| Crystal | System | Theory | Remark | O 1s BE (vs. E$_{vac}$ of the adsorbate-free surface, one-point calibration to experiment) [eV] | O 1s relative binding energy (substrate line set to zero) [eV] |
|---|---|---|---|---|---|
| dried amorphous SiO2, with strained, exposed Si and 1.4 free OH per nm² | surface O atom (bonded to Si, and to C of the adsorbate; 0.2 Å below the adsorbate-free surface's top heavy atom) beside reacted MeCHO (inserted into a surface Si-O bond), coverage 0.69 per nm² | HSE06 ΔSCF on r2SCAN+rVV10 geometries | its lab check passed, but had no case like this; one small patch, and a learned potential made the glass; the surface is metastable, as it has a lower form; other products may be lower | 538.14 | -0.02 |